{"formula": "GeSi2C2Sn (11-20)", "sg": "P3m1", "case": "film 7.1 angstroms in thickness", "xc": "PET-OMat-S (machine-learned potential)", "surface energy [J/m2]": 0.9}
{"formula": "ZrBeSi (zirconium beryllium silicide)", "sg": "P6_3/mmc", "case": "(11-20) facet, film 7.4 angstroms in thickness", "xc": "DFT-LDA", "remark": "doubtful: it includes the strain energy of another functional's geometry", "surface energy [J/m2]": 2.8}
{"formula": "galena (PbS)", "sg": "Fm-3m", "case": "(110) facet, film 10.4 angstroms in thickness", "xc": "optB86b-vdW", "remark": "doubtful: it includes the strain energy of another functional's geometry", "surface energy [J/m2]": 0.7}
{"formula": "trigonal Te (0001)", "case": "film 4.0 angstroms in thickness", "xc": "DFT (PBEsol)", "surface energy [J/m2]": 0.6}
{"formula": "cubic BaCl2", "sg": "Fm-3m", "case": "(110) surface, 10.3 Å film", "xc": "r2SCAN meta-GGA", "remark": "doubtful: it includes the strain energy of another functional's geometry", "surface energy [J/m2]": 0.3}
{"formula": "ScNbC2 (scandium niobium carbide)", "sg": "R-3m", "case": "(11-20) facet, film 7.9 angstroms in thickness", "xc": "PET-MAD-S 1.6 (machine-learned potential)", "surface energy [J/m2]": 3.1}
{"formula": "VWC (vanadium tungsten carbide)", "sg": "Pmn2_1", "case": "(100) facet, film 4.4 angstroms in thickness", "xc": "PET-OMat-S (machine-learned potential)", "surface energy [J/m2]": 3.3}
{"formula": "C54-TiSi2 (100)", "case": "film 3.6 angstroms in thickness", "xc": "WC", "remark": "doubtful: it includes the strain energy of another functional's geometry", "surface energy [J/m2]": 2.2}
{"formula": "alpha-cristobalite SiO2 (001)", "case": "film 5.3 angstroms in thickness", "xc": "DFT-LDA", "remark": "doubtful: it includes the strain energy of another functional's geometry", "surface energy [J/m2]": 2.3, "measured": "SiO2 (phase not stated): mean surface energy 0.3 J/m²"}
{"formula": "Co2NiSi6 (cobalt nickel silicide)", "sg": "P-3m1", "case": "(11-20) facet, film 5.7 angstroms in thickness", "xc": "DFT (PBE)", "surface energy [J/m2]": 1.6}
{"formula": "FeSbAs (100)", "sg": "Pmn2_1", "case": "film 4.6 angstroms in thickness", "xc": "DFT (PBE)", "remark": "doubtful", "surface energy [J/m2]": 1.0}
{"formula": "YbZrSi2", "sg": "Amm2", "case": "(010) surface, 8.2 Å film", "xc": "DFT (PBE)", "surface energy [J/m2]": 1.5}